DFT results

PdTiSi in Pnma, Zn_Pd, site fraction 1/16
functional: r2SCAN
a-axis length: 6.329 Å
unit-cell edge length b: 3.771 Å
lattice constant c: 7.385 Å
average distance from the impurity site to the 12 nearest atoms: 2.745 Å
ΔV/V (per-atom volumes): -0.052 %

Ti2FeIr in Fm-3m, (110) surface, 6.4 Å film
functional: PBEsol
mean density of states in a window of roughly ±0.2 eV centred on EF: 0.856 states/eV per atom
spin polarization near the Fermi level: -9.80 %
maximum atom-resolved spin moment: 0.536 μ_B

SnIn2Ag2 (100) surface in P4/mbm, 16.4 Å thick
functional: r2SCAN
remark: doubtful
mean density of states in a window of roughly ±0.2 eV centred on EF: 0.335 states/eV per atom

Cu2CaSrP2 in P-3m1, neutral V_Cu, 24-atom supercell
functional: AM05
mean density of states in a window of roughly ±0.4 eV centred on EF: 0.175 states/eV per atom